When the band of the Zr-O stretch of OH bonded to Zr (the lower in wavenumber of 2 such; 2 modes per cell) at the reacting site before the step Zr-O-H* + Hf(NMe2)4 → Zr-O-Hf(NMe2)3* + HNMe2 (earlier: ZrCl4 binds at O-H and loses Cl as HCl, then H2O replaces the grafted group's Cl with OH, releasing HCl (three times)) on OH-terminated α-cristobalite SiO₂(101) with 4.9 single Si-OH groups per nm² (computational cell 1.6 nm² in area) is calculated with r²SCAN+rVV10, the mean length of the bonds involved in the stretch is 2.025 Å and the Cartesian force constant of the bonded pair projected onto the bond axis is 13.9 eV/Å².